cubic gadolinium arsenide Gd4As3 (211) surface in I-43d
functional: r²SCAN+rVV10
surface energy γ: 1.23 J m⁻²

Ag8Ga7RhO16 in R-3m, (11-20) surface
functional: r2SCAN
surface energy γ: 1.68 J m⁻²

monoclinic titanium indium oxide Ti9In3O2 (20-1) surface in C2/m
functional: r2SCAN
surface energy γ: 1.61 J m⁻²

Zn2SiS4 in I-4, (001) surface
functional: r²SCAN+rVV10
remark: may be polar
surface energy γ: 1.40 J m⁻²

Nb2Ni7 in C2/m, (001) surface, no spin
functional: r2SCAN
surface energy γ: 2.57 J m⁻²

Ac2InTe in Fm-3m, (111) surface
functional: r2SCAN
surface energy γ: 0.41 J m⁻²

Ca2Pd4As3 in I-4m2, (001) surface
functional: PBEsol
surface energy γ: 0.87 J m⁻²

hexagonal TbMgGa intermetallic in P-62m, (21-31) surface
functional: r²SCAN+rVV10
surface energy γ: 1.44 J m⁻²

tetragonal lithium zinc oxide Li10Zn4O9 (301) surface in P42/nmc
functional: r2SCAN
surface energy γ: 0.88 J m⁻²

hexagonal sodium peroxide (21-32) surface in P-62m
functional: r2SCAN
remark: may be polar
surface energy γ: 0.79 J m⁻²

orthorhombic BaGa2Te2Se2 (011) surface in Cccm
functional: r²SCAN+rVV10
surface energy γ: 0.34 J m⁻²

monoclinic molybdenum nitride Mo4N3 (31-1) surface in C2/m
functional: r2SCAN
surface energy γ: 1.96 J m⁻²

triclinic strontium lanthanum scandium oxide SrLa8Sc7O24 (20-3) surface in P-1
functional: r2SCAN
surface energy γ: 1.02 J m⁻²

HgCd2Te3 in P3m1, (01-14) surface
functional: r²SCAN+rVV10
surface energy γ: 0.33 J m⁻²

orthorhombic ordered W0.5Mo0.5 (010) surface in Cmmm
functional: PBEsol
surface energy γ: 3.34 J m⁻²

monoclinic C6H12O (001) surface in Pc
functional: r²SCAN+rVV10
surface energy γ: 0.17 J m⁻²